DFT results

CsCl-type NiAl Σ3 (112)[1-10] symmetric tilt boundary with Al replacing Ni, 1.24 solute atoms/nm² by LAK + Landauer transport (remark: the same calculation in r2SCAN missed its lab check on pure metals' clean boundaries; may not be converged) -> solute contribution to the specific grain boundary resistance 0.039 fΩ m², area-normalized resistance 0.345 fΩ m², mean electron reflectance 26.5 %, G/A (Landauer) 0.7684 ×10¹⁵ S/m²
B at the Σ11 (113)[1-10] symmetric tilt grain boundary in fcc Ir, interstitial, 1.17 solute atoms per nm² by PBEsol + Landauer transport (remark: the same calculation in r2SCAN missed its lab check on pure metals' clean boundaries; may not be converged) -> solute contribution to the specific grain boundary resistance 0.002 fΩ m², area-normalized resistance 0.281 fΩ m², mean electron reflectance 36.6 %, G/A (Landauer) 1.303 ×10¹⁵ S/m²